First-principles data

We ran HSE06 on In₂SiF₆ (Fm3̄m, no. 225) and found that its calculated direct gap Eg^dir is 4.58 eV.
We ran PBEsol+DMFT at 600 K with J = 0.6 eV and a fixed double counting on the titanium iron aluminum carbide Ti₅Fe₂AlC₅ (P4/mmm, no. 123) (j: 0.6, double counting: fixed, bands: pbesol, kelvin: 600) and found that its DMFT magnetic-ion character of the band-edge states (lesser of the two edge values, 0 if there is no gap or a broad band defines it) is 0.00 %.
When intermetallic ScNb₃Mn₄Be₄ (P4̄m2, no. 115) is calculated with r2SCAN, the atomic volume is 13.1 Å3/atom.
We ran r2SCAN+U on KMn4F12 (R-3) and found that its rigidity modulus is 39 GPa and its E-modulus is 97 GPa.
We ran the RPA on the bulk modulus (on r2SCAN's orbitals) on wurtzite-derived BeSiN₂ and found that its B0 (RPA) is 237 GPa.
When defect chalcopyrite CdGa₂Se₄ is calculated with r2SCAN+rVV10, the rigidity modulus is 21 GPa and the E-modulus is 55 GPa.
When the molybdenum iron aluminum silicide MoFe₃Al₆Si₂ (R3̄m, no. 166) is calculated with r2SCAN, the atomic volume is 13.8 Å3/atom.
We ran r2SCAN+rVV10 on the magnesium tin oxide MgSnO (Pmmm, no. 47) and found that its formation energy from the elements is -1.96 eV per atom.
When GeBN2Cl (P3) is calculated with r2SCAN+rVV10, the net magnetic moment μ is 0.00 μB per atom.
When the calcium magnesium selenide Ca₃MgSe₄ (Pm3̄m, no. 221) is calculated with r2SCAN+rVV10, the net magnetic moment μ is 0.00 μB per atom.
When the barium lanthanum oxide BaLaO₂ (P2/m, no. 10) is calculated with r2SCAN, the net magnetic moment μ is 0.00 μB per atom.
We ran r2SCAN on orthorhombic FeGaO₃ (Pna2₁, no. 33) and found that its formation energy from the elements is -1.87 eV per atom.
We ran r2SCAN+rVV10 on MgCoCuZn₂As₃ (R3̄m, no. 166) (remark: the magnetic order is undecided) and found that its net magnetic moment μ is 0.00 μB per atom.
When intermetallic Hf₅Fe₂Cu (P3m1, no. 156) is calculated with r2SCAN, the largest local moment is 2.59 μB, the magnetization is 0.28 T, the abs((N_↑ − N_↓)/(N_↑ + N_↓)) at EF is 0.00 % and the magnetic energy difference ΔE = E_other − EFM (lowest-energy other order) is 25 meV per magnetic atom.
When KTlHfTiTe₄ (P2/m, no. 10) (j: 0.1, double counting: fixed, bands: r2scan, kelvin: 600) is calculated with r2SCAN+DMFT at 600 K with J = 0.1 eV and a fixed double counting, paramagnetic, the gap in the paramagnetic DMFT spectral function is 0.0 eV, the largest long-lived local moment along one axis in paramagnetic DMFT is 1.06 μB and the maximum DMFT instantaneous local moment √⟨m_z²⟩ is 1.62 μB.
When intermetallic Hf₃TaRh (I4mm, no. 107) is calculated with r2SCAN, the atomic volume is 19.2 Å3/atom.
We ran r2SCAN+rVV10 on the lead tin selenide PbSn₃Se₄ (Pm3̄m, no. 221) and found that its calculated band gap is 0.00 eV.
When the (100) surface plane of Cs₄K₄CrO₅(N₃)₃F (P1, no. 1) (spin polarization neglected) is calculated with r2SCAN+rVV10 (remark: perhaps lowered by a distortion), the surface energy σ is 0.30 J m⁻².
When the potassium beryllium tantalum oxide KBe₂TaO₅ (R3m, no. 160) is calculated with HSE06, the calculated band gap is 4.83 eV.
We ran DD-RSH-CAM on cristobalite-like BPO₄ and found that its calculated lowest direct band-to-band transition energy minus band gap in DD-RSH-CAM is 0.26 eV.
We ran r2SCAN+rVV10 on the zinc scandium indium selenide ZnScInSe₄ (P2₁/c, no. 14) and found that its calculated band gap is 1.49 eV.
We ran r2SCAN+rVV10 on the sodium barium tin telluride Na₂BaSnTe₄ (I4̄2m, no. 121) and found that its theoretical density is 4.65 g/cm^3, its formation energy ΔEcp relative to the most competing phases is 11 meV/atom and its crystal binding energy relative to isolated atoms is 3.29 eV per atom.
We ran HSE06+D3 on MnRhO2(SeO3) (P21/c) and found that its largest local moment is 3.36 μB and its magnetization is 0.52 T.
We ran r2SCAN+rVV10 on ScNbMn4 (R3m) and found that its atomic volume is 15.3 Å3/atom.